DFT results

## aqueous species TaO(OH)5²⁻, octahedral coordination, spin singlet
ωB97M-V/SMD//B3LYP-D4 with no outer waters results
HOMO energy: -9.617 eV
E(LUMO) (may correspond to a diffuse state): 0.938 eV
solvation free energy (continuum model): -938.2 kJ/mol
dipole moment about the center of mass: 7.59 D

## [Bi(C6H5N3)(H2O)8]³⁺(aq), tricapped trigonal prismatic, singlet, ligand bound by 1 ring N, protonated at ring N; ligand, in any protonation state: benzotriazole
ωB97M-V/SMD//B3LYP-D4 with no outer waters results
HOMO energy: -9.385 eV
E(LUMO) (may correspond to a diffuse state): 0.084 eV
solvation free energy (continuum model): -1622.3 kJ/mol
dipole moment about the center of mass: 7.41 D

## aqueous [MoF2(OH)4]²⁻, octahedral, triplet
ωB97M-V/SMD//B3LYP-D4 with no outer waters results
HOMO energy: -7.420 eV
E(LUMO) (may correspond to a diffuse state): 0.777 eV
solvation free energy (continuum model): -915.2 kJ/mol
dipole moment about the center of mass: 6.61 D

## aqueous [CoF6]³⁻, octahedral, singlet
ωB97M-V/SMD//B3LYP-D4 with no outer waters results
remark: a species may have a lower form
HOMO energy: -10.136 eV
E(LUMO) (may correspond to a diffuse state): 1.352 eV
solvation free energy (continuum model): -1955.3 kJ/mol
dipole moment about the center of mass: 0.00 D

## [Cu(C2H2N3)(H2O)] in aqueous solution, linear, singlet, ligand bound by 1 ring N; ligand, in any protonation state: 1,2,3-triazole
ωB97M-V/SMD//B3LYP-D4 with no outer waters results
HOMO energy: -9.055 eV
E(LUMO) (may correspond to a diffuse state): 0.634 eV
solvation free energy (continuum model): -105.2 kJ/mol
dipole moment μ: 9.55 D

## aqueous [Ru(C6H5O2)(H2O)4]²⁺, octahedral, doublet, ligand bound by 1 phenolic O and 1 phenolic OH, protonated at coordinated phenolic O; ligand, in any protonation state: catecholate
ωB97M-V/SMD//B3LYP-D4 with no outer waters results
HOMO energy: -8.474 eV
E(LUMO) (may correspond to a diffuse state): -1.365 eV
solvation free energy (continuum model): -907.9 kJ/mol
dipole moment about the center of mass: 19.39 D

## aqueous [Ni(C3H2O4)(OH)(H2O)3]⁻, octahedral, triplet, ligand bound by 2 carboxyl O; ligand, in any protonation state: malonate
ωB97M-V/SMD//B3LYP-D4 with no outer waters results
HOMO energy: -9.170 eV
E(LUMO) (may correspond to a diffuse state): 0.699 eV
solvation free energy (continuum model): -372.6 kJ/mol
dipole moment about the center of mass: 13.49 D

## [Pt(OH)2(H2O)4]²⁺ dissolved in water, octahedral coordination, spin singlet
ωB97M-V/SMD//B3LYP-D4 with no outer waters results
HOMO energy: -10.974 eV
E(LUMO) (may correspond to a diffuse state): -1.041 eV
solvation free energy (continuum model): -996.5 kJ/mol
dipole moment about the center of mass: 1.99 D

## [Co(C2H3N)(H2O)5]²⁺ dissolved in water, octahedral, quartet, ligand bound by 1 N; ligand, in any protonation state: acetonitrile
ωB97M-V/SMD//B3LYP-D4 with no outer waters results
HOMO energy: -10.644 eV
E(LUMO) (may correspond to a diffuse state): 0.370 eV
solvation free energy (continuum model): -816.8 kJ/mol
dipole moment about the center of mass: 3.57 D

## [Ni(NO3)(H2O)5]+ in aqueous media, octahedral, triplet, ligand bound by 1 O; ligand, in any protonation state: nitrate
ωB97M-V/SMD//B3LYP-D4 with no outer waters results
HOMO energy: -10.445 eV
E(LUMO) (may correspond to a diffuse state): 0.474 eV
solvation free energy (continuum model): -369.9 kJ/mol
dipole moment about the center of mass: 14.17 D

## aqueous [Ta(C6H6O7)(OH)3(H2O)], distorted octahedral, singlet, ligand bound by 1 alcohol O and 1 carboxyl O, protonated at carboxyl O ×2; ligand, in any protonation state: citrate
ωB97M-V/SMD//B3LYP-D4 with no outer waters results
HOMO energy: -10.165 eV
E(LUMO) (may correspond to a diffuse state): 0.661 eV
solvation free energy (continuum model): -185.0 kJ/mol
dipole moment μ: 11.49 D

## aqueous species Ag(CN)3²⁻, trigonal planar, singlet, ligand bound by 3 C; ligand, in any protonation state: cyanide
ωB97M-V/SMD//B3LYP-D4 with no outer waters results
HOMO energy: -9.067 eV
E(LUMO) (may correspond to a diffuse state): 1.199 eV
solvation free energy (continuum model): -678.5 kJ/mol
dipole moment about the center of mass: 0.14 D

## aqueous [Ag(CN)4]³⁻, tetrahedral, singlet, ligand bound by 4 C; ligand, in any protonation state: cyanide
ωB97M-V/SMD//B3LYP-D4 with no outer waters results
HOMO energy: -8.726 eV
E(LUMO) (may correspond to a diffuse state): 1.588 eV
solvation free energy (continuum model): -1464.5 kJ/mol
dipole moment about the center of mass: 0.07 D

## [RuO(H2O)5]²⁺ dissolved in water, triplet state, octahedral geometry
ωB97M-V/SMD//B3LYP-D4 with no outer waters results
HOMO energy: -9.931 eV
E(LUMO) (may correspond to a diffuse state): -0.830 eV
solvation free energy (continuum model): -1058.1 kJ/mol
dipole moment about the center of mass: 15.34 D

## aqueous [Sn(H3SiO4)(OH)5]²⁻, octahedral, singlet, ligand bound by 1 O, protonated at O ×3; ligand, in any protonation state: silicate
ωB97M-V/SMD//B3LYP-D4 with no outer waters results
HOMO energy: -10.027 eV
E(LUMO) (may correspond to a diffuse state): 0.532 eV
solvation free energy (continuum model): -851.0 kJ/mol
dipole moment about the center of mass: 6.68 D

## aqueous [Al(NO2)(H2O)5]²⁺, octahedral, singlet, ligand bound by 1 O; ligand, in any protonation state: nitrite
ωB97M-V/SMD//B3LYP-D4 with no outer waters results
HOMO energy: -10.114 eV
E(LUMO) (may correspond to a diffuse state): 0.330 eV
solvation free energy (continuum model): -1014.7 kJ/mol
dipole moment about the center of mass: 15.79 D

## aqueous [Cr(NH3)4(OH)(H2O)]²⁺, octahedral, quartet
ωB97M-V/SMD//B3LYP-D4 with no outer waters results
HOMO energy: -9.950 eV
E(LUMO) (may correspond to a diffuse state): 0.469 eV
solvation free energy (continuum model): -896.8 kJ/mol
dipole moment about the center of mass: 9.19 D

## H3PO2 in an aqueous medium, singlet, protonated at O; ligand, in any protonation state: hypophosphite
ωB97M-V/SMD//B3LYP-D4 with no outer waters results
HOMO energy: -10.944 eV
E(LUMO) (may correspond to a diffuse state): 1.147 eV
solvation free energy (continuum model): -50.0 kJ/mol
dipole moment μ: 4.95 D

## aqueous [Hf(H3SiO4)(OH)5]²⁻, octahedral, singlet, ligand bound by 1 O, protonated at O ×3; ligand, in any protonation state: silicate
ωB97M-V/SMD//B3LYP-D4 with no outer waters results
HOMO energy: -9.882 eV
E(LUMO) (may correspond to a diffuse state): 0.755 eV
solvation free energy (continuum model): -838.8 kJ/mol
dipole moment about the center of mass: 6.65 D

## aqueous [HfCl6]²⁻, octahedral, singlet
ωB97M-V/SMD//B3LYP-D4 with no outer waters results
HOMO energy: -9.666 eV
E(LUMO) (may correspond to a diffuse state): 0.627 eV
solvation free energy (continuum model): -652.5 kJ/mol
dipole moment about the center of mass: 0.01 D

## aqueous species CoF3(OH)²⁻, tetrahedral, quartet
ωB97M-V/SMD//B3LYP-D4 with no outer waters results
HOMO energy: -8.503 eV
E(LUMO) (may correspond to a diffuse state): 1.006 eV
solvation free energy (continuum model): -903.9 kJ/mol
dipole moment about the center of mass: 2.49 D

## aqueous species SiO(C3H4O3)(OH)2²⁻, tetrahedral, singlet, ligand bound by 1 alcohol O; ligand, in any protonation state: L-lactate
ωB97M-V/SMD//B3LYP-D4 with no outer waters results
HOMO energy: -9.223 eV
E(LUMO) (may correspond to a diffuse state): 0.943 eV
solvation free energy (continuum model): -851.7 kJ/mol
dipole moment about the center of mass: 7.76 D

## aqueous [PtCl3(OH)]²⁻, square planar, singlet
ωB97M-V/SMD//B3LYP-D4 with no outer waters results
HOMO energy: -8.060 eV
E(LUMO) (may correspond to a diffuse state): 0.866 eV
solvation free energy (continuum model): -767.6 kJ/mol
dipole moment about the center of mass: 1.88 D

## aqueous species FeF4²⁻, distorted tetrahedral, quintet
ωB97M-V/SMD//B3LYP-D4 with no outer waters results
HOMO energy: -7.343 eV
E(LUMO) (may correspond to a diffuse state): 0.996 eV
solvation free energy (continuum model): -884.5 kJ/mol
dipole moment about the center of mass: 0.02 D